First-principles data

## KNa2H3 (space group Immm)
DFT-LDA results
polycrystalline transverse sound velocity: 3.117 km s⁻¹
θD from the mean sound velocity: 408.2 K